{"compound": "Al3As3GaSb", "space_group": "#8", "system": "-1.5% biaxial strain in (100), no Poisson relaxation", "method": "DFT (PBEsol)", "elastic strain energy [meV/atom]": 5.812, "direction-averaged in-plane stress σip (positive for tension) [GPa]": -2.646}
{"compound": "Hg6MgTe7", "space_group": "#160", "system": "uniaxial strain ∥ [0001]: +1.6%, transverse dimensions constant", "method": "r2SCAN meta-GGA", "elastic strain energy [meV/atom]": 1.792, "applied uniaxial stress (σ > 0 for tension) [GPa]": 1.012}
{"compound": "zinc-blende CdSe", "space_group": "F-43m", "system": "+1% uniaxial strain along [110]", "method": "WC", "elastic strain energy [meV/atom]": 0.371, "applied uniaxial stress (σ > 0 for tension) [GPa]": 0.436}
{"compound": "Rb2TiCl4Br2", "space_group": "I4/mmm", "system": "+1.6% biaxial strain in the (001) plane", "method": "PET-OMat-S+D3(BJ) (machine-learned potential)", "elastic strain energy [meV/atom]": 0.795, "direction-averaged in-plane stress σip (positive for tension) [GPa]": 0.261}
{"compound": "Ba2SSeTe2", "space_group": "#1", "system": "(001)-plane biaxial strain: +2.4%", "method": "DFT (PBEsol)", "elastic strain energy [meV/atom]": 6.365, "direction-averaged in-plane stress σip (positive for tension) [GPa]": 1.173}
{"compound": "bromellite (BeO)", "system": "+5.4% shear, axes [11-20] and [0001]", "method": "Tersoff (force field)", "elastic strain energy [meV/atom]": 10.97, "shear stress [GPa]": 8.693}
{"compound": "LiO", "space_group": "#136", "system": "(001)-plane biaxial strain: -3%", "method": "DFT (PBEsol)", "elastic strain energy [meV/atom]": 3.852, "direction-averaged in-plane stress σip (positive for tension) [GPa]": -1.679}
{"compound": "InAl4PAs4", "space_group": "R3m", "system": "-1.5% uniaxial strain along [0001]", "method": "DFT (PBEsol)", "elastic strain energy [meV/atom]": 1.994, "applied uniaxial stress (σ > 0 for tension) [GPa]": -1.820}
{"compound": "fluorite-type CoSi2", "space_group": "#225", "system": "+2% biaxial strain in (111), no Poisson relaxation", "method": "GFN1-xTB (tight binding)", "elastic strain energy [meV/atom]": 12.56, "direction-averaged in-plane stress σip (positive for tension) [GPa]": 6.767}
{"compound": "tetragonal GeO2", "system": "uniaxial strain ∥ [110]: +2.4%, transverse dimensions constant", "method": "rigid-ion Morse (force field)", "elastic strain energy [meV/atom]": 7.837, "applied uniaxial stress (σ > 0 for tension) [GPa]": 10.64}
{"compound": "wurtzite BeTe", "system": "(0001)-plane biaxial strain: +2.4%", "method": "DFT (PBEsol)", "elastic strain energy [meV/atom]": 10.49, "direction-averaged in-plane stress σip (positive for tension) [GPa]": 3.220}
{"compound": "rhombohedral LaGaO3", "space_group": "R-3c", "system": "+1.2% biaxial strain in the (0001) plane", "method": "r2SCAN meta-GGA", "elastic strain energy [meV/atom]": 4.097, "direction-averaged in-plane stress σip (positive for tension) [GPa]": 4.569}